DFT results

| Compound | Space group | Functional | Heat of formation [eV/atom] |
|---|---|---|---|
| MgRu2CoC | #123 | GGA-PBEsol | 0.02 |